First-principles data

formula & space group & case & method & remark & in-plane (basal) diffusion activation energy Q of Ta at 300 °C (net atomic transport, not tracer) [eV] & log10 D of Ta (D in cm²/s, net transport, not tracer) at 100 °C, perpendicular to the c axis & log10 D of Ta (D in cm²/s, net transport, not tracer) at 300 °C, perpendicular to the c axis & log10 D of Ta (D in cm²/s, net transport, not tracer) at 400 °C, perpendicular to the c axis \\
\hline
Ta2Si & I4/mcm, #140 & 0.2 at.% Si-rich & RPBE + transition-state theory with r2SCAN vibrations & the same calculation in r2SCAN missed its lab check on diffusion in compounds; a lower path may exist & 4.51 & -63.4 & -42.1 & -36.2 \\